[optB86b-vdW on r2SCAN geometries] NbAl3 (I4/mmm), Ru on Nb's site, rich limits set by the pure elements or spontaneous vacancies, ignoring other compounds (remark: not checked against measurements): heat of solution of bulk ruthenium at the Nb-rich limit = 0.62 eV, heat of solution of bulk ruthenium at the Al-rich limit = -1.06 eV
[HSE06 on r2SCAN geometries] an extra Ni atom in amorphous SrTiO3, charge +3, Fermi level at mid-gap, mean over cells' lowest sites (remark: not checked against measurements; a learned potential made the glass): incorporation energy relative to an isolated Ni atom = -2.58 eV